First-principles data

crystal, space group, case, functional, remark, result
vacancy-ordered double perovskite Cs2SnCl6, -, -, TPSS, -, conduction-band effective mass 0.77 m_0
HfWO4, Pc, -1.5% biaxial strain in the (100) plane, PBE, doubtful: the gap is so narrow that the bands may be crossed or inverted, theoretical minimum direct band gap 0.239 eV